Simulation summary

When a zirconium-for-hafnium substitution (ZrHf) in SnTiHfS₆ [P3m1] (1 in 4) is calculated with HSE12s (remark: doubtful: the cells may differ in a second way, such as a distortion that only some of them made, so their differences needn't come from the stated change), the calculated max. energy gap near E_F is 1.385 eV and the calculated highest occupied to lowest unoccupied eigenvalue gap is 1.385 eV.
When a neutral fluorine vacancy (VF) in MnS₂O₆F₂ [P-3] (33-atom cell, from the pure elements) is calculated with HSE06 (remark: doubtful: it includes the strain energy of another functional's geometry), the formation energy is 3.90 eV.
When RhCa₂N₂ [I4/mmm] is calculated with LDA, the electronic density of states near the Fermi level (within about 0.2 eV) is 0.701 states/eV per atom.
When CuRuCa₂O₆ [R3] is calculated with HSE06 (remark: doubtful), the largest local spin magnetic moment μ_spin is 1.917 μ_B.